Calculations on CrTaO4 in I41md with HSE06 hybrid DFT yield a highest Γ-point phonon frequency without LO–TO splitting (HSE06) of 873 cm^-1, a dS/dΩ of the strongest Raman line with ω > 50 cm⁻¹ (HSE06) of 139.3 10⁻⁹ per cm and steradian, a HSE06-calculated total Raman efficiency S_tot for shifts above 50 cm⁻¹ without LO lines of 680.7 10⁻⁹ per cm and steradian and an area of the dominant Raman line normalised to that of the whole spectrum, from the HSE06 hybrid functional of 20 %.
With HSEsol, we obtain for In₂AgAsS₂ in I4̄m2, No. 119 a computed E_gap of 0.74 eV.
Calculations on BaV2O6 in Pbcn with HSE06 hybrid DFT yield a computed Eg (direct) of 3.47 eV.
With HSE06 hybrid DFT, we obtain for Ag2HgSiTeS3 in Cm a computed E_gap of 1.07 eV.
Calculations on Nb₅Ti₅Ge₆ in Amm2, No. 38 with r2SCAN meta-GGA yield a cell volume per atom of 16.8 Å^3/atom.
Calculations on TlKO₂ in P6₃/mmc, No. 194 with r2SCAN meta-GGA yield a κL along the highest-κ direction at room temperature (r2SCAN, BTE) of 5.09 W m-1 K-1.
Calculations on MgPd2Si in Pnma with r2SCAN+rVV10 yield a shear modulus G of 25 GPa and an elastic modulus of 69 GPa.
With r2SCAN meta-GGA, we obtain for the (010) V₂Ba₂O₇ surface in P1̄, No. 2 a specific surface energy of 0.40 J/m^2.
With r2SCAN meta-GGA, we obtain for the (112̄0) ZnFe₂ surface in P3̄m1, No. 164 a specific surface energy of 1.90 J/m^2.
Calculations on AlInMnS₄ in Pnma, No. 62 with r2SCAN meta-GGA yield a B0 of 71 GPa.
Calculations on InPS₄ in I4̄, No. 82 with r2SCAN meta-GGA yield a conduction-band effective mass of 0.68 m_0.
Calculations on the (112) surface of Al2CS in I-42d with r2SCAN meta-GGA yield a specific surface energy of 1.57 J/m^2.
Calculations on HgCd2Se2S in Cmc21 with HSE06+D3 yield a computed Eg (direct) of 1.25 eV, a density of 6.37 g/cm^3 and an energy relative to the most stable decomposition products of 21 meV per atom.
Calculations on CdMn2O4 in I41/amd with r2SCAN meta-GGA yield a ΔHf of -1.87 eV/atom.
Calculations on CrLaO₄Cl in C2/m, No. 12 with r2SCAN+U with independent particles and r2SCAN+U's gap yield a polarization-dependent absorption edge shift of 0.05 eV, an ion-clamped dielectric constant within the independent-particle approximation (IPA) of 4.56, a linear absorption coefficient at a wavelength of 589 nm of 0.00 per μm and a theoretical maximum solar cell efficiency for a film 50 nm thick of 5.5 %.
Calculations on Zn4O3Te in I-42m with r2SCAN meta-GGA yield a net spin moment of 0.00 Bohr magnetons per atom.
Calculations on orthorhombic-I ZrO2 in Pbca with r2SCAN+rVV10 yield a density of 6.08 g/cm^3, an energy relative to the most stable decomposition products of 7 meV per atom and an E_coh of 7.69 eV/atom. Measurements on ZrO2 (baddeleyite, P21/c) find a density of 5.89 g/cm³. Measurements on ZrO2 (monoclinic, P21/c) find a cohesive energy of 7.63 eV per atom (atomization enthalpy at 298 K, thermochemical cycle).
Calculations on the (111) Sc₂ZnO₄ surface in Fd3̄m, No. 227 with r2SCAN meta-GGA yield a specific surface energy of 1.56 J/m^2.
Calculations on defect chalcopyrite Ga₂ZnS₄ with HSE06 hybrid DFT yield a minimum vertical separation between the two lowest conduction bands near the CBM (HSE06, up to 5 eV) of 0.78 eV.
With r2SCAN+rVV10, we obtain for CrSeCl in Pmmn a ΔHf of -1.16 eV/atom.
With AMSET without the carriers' screening of phonons (r2SCAN's bands fitted to HSE06's, with spin-orbit coupling), we obtain for arsenopyrite-type RuSbTe a fraction of electron scattering due to polar phonons in the pure crystal at 600 K of 86 %, a ratio of the maximum n-type power factor along the best axis to the worst-axis power factor at the same carrier concentration (AMSET, 600 K) of 1.5, an n-type PF_max at 600 K (AMSET, best axis) of 55.3 μW/(cm K²), an n-type electrical conductivity from AMSET at a carrier density of 10¹⁹ cm⁻³ and T = 600 K of 23 S/cm and an AMSET-calculated mobility at 600 K for an electron concentration of 10¹⁹ cm⁻³ of 14 cm² V⁻¹ s⁻¹.
Calculations on Ta₂S in P4/nmm, No. 129 with Eliashberg theory (on r2SCAN's linear response, with PBEsol's spin-orbit correction) yield a Sommerfeld coefficient γ (r2SCAN, SOC-corrected where applicable) of 5.81 mJ/(mol K²), an anisotropic Migdal–Eliashberg critical temperature Tc (r²SCAN, SOC-corrected where applicable) of 4.0 K, a total EPC strength of 0.76, an isotropic Migdal–Eliashberg critical temperature of 4.1 K, a relative width of the superconducting gap distribution on the Fermi surface in r2SCAN, with any spin-orbit coupling correction of 53 % and a defect-free London length λL calculated with r2SCAN, including the spin-orbit correction if any of 92 nm.
With HSE06 hybrid DFT, we obtain for Ga₃CuAs₂Se₂ in P4̄m2, No. 115 a computed E_gap of 1.04 eV.
Calculations on RhZrLa in P4/nmm, No. 129 with r2SCAN+D4, from the Fermi surface yield a direction-averaged plasma frequency of 4.39 eV.
With r2SCAN meta-GGA, we obtain for Ga₂Ni₆Ho₃ in Im3̄m, No. 229 a B0 of 114 GPa.
With r2SCAN meta-GGA, we obtain for Pr2Co14Al3 in R-3m a cell volume per atom of 13.5 Å^3/atom.
With r2SCAN meta-GGA, we obtain for the (213̄1) IrY₃O₆ surface in R3̄, No. 148 a specific surface energy of 1.31 J/m^2.
With Ziman's formula (on r2SCAN's electron-phonon coupling, with PBEsol's spin-orbit correction), we obtain for TiTaN in P3m1 a temperature coefficient of resistivity (TCR) due to electron-phonon scattering at room temperature of 0.437 % per K.
With r2SCAN+rVV10, we obtain for ordered CdSe₀.₅S₀.₅ in Pna2₁, No. 33 a net spin moment of 0.00 Bohr magnetons per atom.
Calculations on Zr₄BN₃ in Pm3̄m, No. 221 with r2SCAN meta-GGA yield a phonon-limited resistivity along the most conductive direction at room temperature of 23.18 μΩ-cm.
Calculations on HgGd₂O₄ in P3̄m1, No. 164 with r2SCAN meta-GGA yield a cell volume per atom of 16.5 Å^3/atom.
Calculations on CuSmSb₂ in P4/nmm, No. 129 with r2SCAN meta-GGA yield a cell volume per atom of 23.6 Å^3/atom.